First-principles data

| Compound | Case | Theory | Remark | E_coads (both molecules before reaction, negative when bound) [eV] | ΔE (separated reactants → separated products) [eV] | ΔE_rxn from isolated reactants to adsorbed products (before desorption) [eV] | Energy required to desorb the volatile reaction product [eV] |
|---|---|---|---|---|---|---|---|
| slab of Ge(100)-(2×1) with one OH and one H bonded to every dimer, OH lining one side of the row and H the other | etch step (*Ge)2(*GeH)Ge(OH) + HF(g) + H2O(g) → (*Ge)2GeF(OH) + *GeH2 + H2O(g) (HF breaking the Ge-Ge dimer bond, with H2O as the proton's relay), reactive Ge, pre-reaction bond lengths O 1.80, Ge 2.44, Ge 2.45, Ge 2.51 Å, 2.51 Å bond broken, 1.28 nm² supercell | rev-vdW-DF2//r²SCAN+rVV10 | not checked against measurements | -1.55 | -0.48 | -1.03 | 0.55 |